Computed values

With PBEsol, we obtain for a single Ti adatom on Pt(111) under 3% of biaxial tension an adatom–Pt bond length (shortest) at the lowest-barrier diffusion transition state of 2.26 Å, an adatom z coordinate at the saddle point of the easiest hop, with the clean surface's topmost atom at z = 0 of 1.52 Å, a q_Bader(TS), lowest-barrier hop of 1.35 e and an abs(ms) of the adatom from Hirshfeld partitioning, saddle point of the lowest-barrier hop of 0.00 μ_B.